Simulation summary

AgInSeTe in R3m | HSE06 | theoretical band-gap energy 0.00 eV
Ni2Se3 in R-3c, (10-11) surface, 7.5 Å film | r2SCAN+rVV10 | theoretical band-gap energy 0.00 eV